amorphous InGaZnO_x (In/Ga/Zn molar ratio 2/1/3) (defect-free) was studied in r²SCAN ΔSCF (remark: such values missed their lab check; a learned potential made the glass), where its change in mean BE(O 1s) − BE(Ga 2p), quenched minus crystalline β-Ga2O3, mean of 7 quenched samples equals -0.36 eV, its Δ⟨EB(O 1s) − EB(Ga 2p)⟩ relative to crystalline β-Ga2O3, minimum of 7 quenched samples equals -0.56 eV, its change in the mean O 1s − Ga 2p binding-energy difference relative to crystalline β-Ga2O3, highest of 7 quenched samples equals -0.22 eV, its 1 × standard deviation of the change in the average binding-energy difference, O 1s minus Ga 2p, over 7 melt-quenched models equals 0.13 eV, its average over 7 quenched samples of the change in the mean O 1s less In 3d binding-energy difference relative to crystalline In2O3 equals 0.05 eV and its change in the average core-level binding-energy difference O 1s minus In 3d from crystalline In2O3, minimum among 7 quenched samples equals -0.07 eV. Within LAK ΔSCF on r²SCAN geometries, amorphous Ga-Zn oxide (Ga:Zn = 5:1) (defect-free, quenched sample 7) (remark: such values missed their lab check; a learned potential made the glass) is found to have a Δ[EB(O 1s) − EB(Ga 2p)] (mean binding energies, relative to crystalline β-Ga2O3) of -0.01 eV and a change in the site-averaged binding-energy spacing ΔEB(O 1s − Zn 2p) on going from crystalline ZnO to the sample of -0.02 eV.